First-principles data

r2SCAN on r2SCAN+rVV10 geometries gives a C atom (bonded to 2 H and 2 C; one of 2 alike) of intact adsorbed trimethyl(pyrrolidino)silane on hydroxylated monoclinic HfO2(-111) surface (2.3 terminal OH/nm², 2.3 bridging OH/nm²) (coverage 0.76 × 10¹⁴ cm⁻²) a Bader charge on C in the ground state of 0.07 e, a QTAIM charge of C in the presence of the core hole, including the hole's charge of -1.06 e and a change in adsorbate Bader electron population from the ground state to the core-hole state (overestimates electron transfer) of 0.10.
rev-vdW-DF2//r2SCAN+rVV10 predicts that trimethylaluminium adsorbed on bare Co(0001) surface (0.84 nm² supercell) (remark: this method missed its lab check on desorption; a lower, reacted state exists; the adsorbed molecule has a nearly broken bond) has a molecular E_ads, negative for exothermic adsorption of -1.35 eV.